1. amorphous In-Ga-Zn oxide (In:Ga:Zn = 3:2:1), O atom (bonded to 1 In, 1 Ga and 2 Zn; 3.35 Å from the defect) at interstitial H (charge -1; as H on metal; nearest metals Zn at 1.7 Å, In at 2.0 Å, Ga at 3.0 Å, In at 3.3 Å and Zn at 3.4 Å): r²SCAN (remark: not checked against measurements; a learned potential made the glass; usually not the lowest form at this charge; includes a lasting rearrangement of the glass; without the cell's charged background, about 0.2 eV higher per unit of positive charge; with the core hole its sign may differ) initial-state O 1s core-level binding energy shift relative to the O average in the defect-free film -0.01 eV, initial-state O 1s core-level binding energy shift relative to the same atom in the defect-free structure 0.07 eV
2. amorphous InGaZnO4 (a-InGaZnO4), O atom (bonded to 2 In, 1 Ga and 1 Zn; 3.42 Å from the defect) at an O vacancy with one H 3.4 Å away (charge -1; as H on metal; the missing O was bonded to 3 In and 1 Ga; the metals nearest to the vacant site are Ga at 1.5 Å, Zn at 1.9 Å, Ga at 2.2 Å, Zn at 3.2 Å and Ga at 3.3 Å): r²SCAN (remark: not checked against measurements; a learned potential made the glass; metals trap two of the electrons, and in HSE06 such forms are almost never as stable as charge +1; without the cell's charged background, about 0.2 eV higher per unit of positive charge; with the core hole its sign may differ) initial-state O 1s core-level binding energy shift relative to the O average in the defect-free film -0.55 eV, initial-state O 1s core-level binding energy shift relative to the same atom in the defect-free structure -0.12 eV